{"formula": "Zr4ReO3(PO4)(P2O7)3", "sg": "P1", "xc": "hybrid DFT (HSE06)", "calculated least direct gap [eV]": 2.85}
{"formula": "orthorhombic Al2Co3B2", "sg": "Cmmm", "xc": "r2SCAN+rVV10", "net magnetic moment [μB per atom]": 0.32}